{"compound": "gas-phase ion-pair formation e⁻ + Si(NMe2)3(OMe) → Si(NMe2)2(OMe)⁻ + NMe2⁺ (rearranged) + e⁻", "method": "B2GP-PLYP-D3(BJ)//ωB97X-D3(BJ)", "remark": "not checked against measurements", "0 K thermochemical threshold energy [eV]": 9.02}
{"compound": "monoclinic HfO2", "space_group": "P21/c", "system": "Nb on Hf's site next to Si on Hf's site, net spin 1 μB at charge 0 and 2 μB at charge -1, in a metastable form at charge -1", "method": "HISS", "remark": "this method missed its lab check", "(0/−1) charge transition level above the VBM [eV]": 5.55, "(0/−1) charge transition level below the CBM [eV]": 1.02}
{"compound": "SiO2 on 4H-SiC(11-20)", "system": "O atom (bonded to 2 Si at 1.63 to 1.64 Å with an angle of 129°; 2.7 Å from the defect's centre; 0.5 Å into the amorphous SiO2 from the interface) at N on C's site with added H (charge 0; 2.1 Å into the 4H-SiC from the interface) in a stack", "method": "hybrid DFT (HSE06)", "remark": "one small model of the interface", "net charge on O from ground-state IAO population analysis [e]": -0.90}
{"compound": "MgO", "system": "Ti_{Mg}-Na_{Mg} associate, charge -1, spin 1, about C2v symmetry, nucleus: O with 5 Mg at 2.03 to 2.10 Å and 1 Ti at 2.20 Å, 2.2 Å from the atom with the most spin, mean of 2 alike", "method": "r²SCAN on HSE06 geometries", "remark": "in a test radical the isotropic part was over 25% off the all-electron value", "isotropic ¹⁷O hyperfine constant A_iso [MHz]": -2.37, "axial component of the ¹⁷O hyperfine tensor, (A∥ − A_iso)/2 [MHz]": 1.57}
{"compound": "Ga–As bond cleavage in Ga(OH)2(H2O)-AsH2 (a cluster model of GaAs) by HF in aqueous solution", "system": "extra explicit waters: 2, etchant: 1 M, path: new group binds to the metal first", "method": "ωB97M-V/C-PCM//B3LYP-D4", "remark": "this method missed its lab check; in ωB97M-V/SMD it lies below a neighboring minimum, so is no barrier from that side; includes the metal's uptake of water; the metal may hold too few waters", "free energy at 25 °C of the third activated complex (cleavage of the Ga-As bond) with the separated reactants taken as zero [kJ/mol]": -7.3}
{"compound": "Si", "system": "point defect Cu_{i}, charge 0, spin 1/2, about Td symmetry, nucleus: Si with 4 Si at 2.35 to 2.36 Å, 9.73 Å from the atom with the most spin, mean of 12 alike", "method": "hybrid DFT (HSE06)", "remark": "probably depends on the cell's size", "N↑ − N↓ in the atom's Voronoi cell [electrons]": 0.005, "integrated p spin density inside the atomic PAW sphere [electrons]": 0.001}
{"compound": "AlN", "system": "Hf_{Al}-B_{Al} associate, q = -1, point group C1", "method": "PBEsol at r²SCAN's lattice", "remark": "the ground state's spin is unsure", "mean B–N distance (defect B to 3 N neighbours) [Å]": 1.634}
{"compound": "alpha-quartz GeO2", "system": "point defect Y_{Ge}, charge -1, atom: O with 1 Ge at 1.70 Å and 1 Y at 2.11 Å, 2.1 Å from the defect", "method": "PBEsol ΔSCF on r²SCAN geometries", "remark": "such values missed their lab check", "ΔE_B(O 1s) relative to the perfect crystal [eV]": -2.12}
{"compound": "MoO2F2* → MoO2F* + F* on Mo(110) precovered with 10.7 F/nm²", "system": "supercell area of 1.12 nm²", "method": "rev-vdW-DF2", "remark": "the layer has a lower arrangement that the search missed; the saddle has no imaginary mode on a rigid slab; the layer rearranges into a higher form than its reference, and a lower one may exist; an earlier saddle may be higher", "r(Mo···F) of the scissile bond in the transition structure [Å]": 2.93, "total net Bader charge of the adsorbed species in the TS geometry [e]": -1.93, "zero-point energy correction to the forward activation energy [eV]": -0.01}
{"compound": "atomic Al adsorbed on Al/Rh-terminated RhAl(110) precovered with 8.9 O per nm²", "system": "supercell area of 1.01 nm²", "method": "rev-vdW-DF2", "remark": "the surface itself rearranges; may include a further rebuilding of the surface", "net QTAIM charge on the adsorbate [e]": 2.42, "work-function difference between the surface with and without the adsorbate [eV]": -0.27, "highest harmonic vibrational frequency of the adsorbate [cm^-1]": 666}
{"compound": "zinc blende SZn", "system": "point defect N_{S}, growth conditions chosen to minimise the dopant's formation energy, chemical potentials of -1.03 eV (N) and -1.97 eV (S) referenced to the elements", "method": "r²SCAN with HSE06 band edges", "remark": "not checked against measurements", "defect formation energy at the valence band maximum (q = +2) [eV]": 2.94, "defect formation energy at the valence band maximum (q = +1) [eV]": 3.13, "defect formation energy at the valence band maximum (q = -1) [eV]": 3.32, "energy of defect formation with the Fermi level at the gap centre [eV]": 1.63}
{"compound": "HNMe2 adsorbed on α-cristobalite SiO2(101) with 4.9 OCH3 per nm²", "system": "coverage 0.61 per nm², intact", "method": "RPBE-D3//r²SCAN+rVV10", "remark": "not checked against measurements; distant slab atoms move, so it may depend on the cell's size", "E_ad (negative values indicate attraction to the surface) [eV]": -0.38}